Computed values

With PBEsol+D3(BJ), we obtain for rutile magnesium difluoride (#136) (input structure in space group 58, Pnnm) an energy relative to the rutile structure of 0.00 meV/atom.

With RPA@r²SCAN, we obtain for magnesium dihydride (#225) an energy relative to the rutile structure of 131.8 meV/atom.